Calculated properties

* orthorhombic dinickel silicide (Ni2Si) (space group No. 62), Ti in solid solution, Δμi ≤ 0 and vacancy E_f ≥ 0 as the only bounds on the rich limits, no limits from other compounds: RPBE on r2SCAN geometries (remark: the same calculation in r2SCAN missed its lab check) equilibrium Ea for Ni-vacancy-assisted diffusion from the ground-state site, Ni-rich 3.63 eV, Q (V_Ni mechanism, equilibrium, Si-rich, from the most stable site) 1.65 eV
* trigonal Ni2Al3 (space group No. 164), Ga in solid solution, Δμi ≤ 0 and vacancy E_f ≥ 0 as the only bounds on the rich limits, no limits from other compounds: r2SCAN (remark: this method missed its lab check; this route is in doubt) equilibrium Ea for Ni-vacancy-assisted diffusion from the ground-state site, Ni-rich 7.16 eV, Q (V_Al mechanism, equilibrium, Ni-rich, from the most stable site) 2.88 eV, Q (V_Ni mechanism, equilibrium, Al-rich, from the most stable site) 3.28 eV, equilibrium Ea for Al-vacancy-assisted diffusion from the ground-state site, Al-rich 4.32 eV
* Ni3Si (space group Pm-3m), dissolved Li, rich limits set by the pure elements or spontaneous vacancies, ignoring other compounds: RPBE on r2SCAN geometries (remark: the same calculation in r2SCAN missed its lab check; this route is in doubt) equilibrium Ea for Ni-vacancy-assisted diffusion from the ground-state site, Ni-rich 2.41 eV, Q (V_Ni mechanism, equilibrium, Si-rich, from the most stable site) 1.67 eV